Computed values

Calculations on F on O's site next to Y on Hf's site in monoclinic HfO2 in P21/c (charge -1, spin 1/2, on the O site with 3 Hf at a mean 2.08 Å, about C1 symmetry, nucleus: Hf with 7 O at 2.04 to 2.24 Å, 3.53 Å from the atom with the most spin) with HSE (remark: hardly checked against measurements for such a metal; the orbital term is left out, and may be large; the isotropic part lacks core polarization) yield an isotropic hyperfine coupling constant of ¹⁷⁷Hf of 12.4 MHz and a ¹⁷⁷Hf anisotropic hyperfine parameter b (A∥ = a + 2b) of -0.35 MHz. With PBEsol on HSE06 geometries, we obtain for Ti incorporated on the Hf sublattice paired with interstitial H (Ti<sub>Hf</sub>–H<sub>i</sub>) in HfZrO<sub>4</sub> in Pc (polar orthorhombic phase, Hf and Zr in alternate (001) planes, charge -3, spin 1, about C1 symmetry, nucleus: Hf with 7 O at 2.04 to 2.28 Å, 3.53 Å from the atom with the most spin) (remark: hardly checked against measurements for such a metal; the isotropic part lacks core polarization) an isotropic hyperfine coupling constant of ¹⁷⁷Hf of 2.38 MHz and a ¹⁷⁷Hf anisotropic hyperfine parameter b (A∥ = a + 2b) of 0.16 MHz.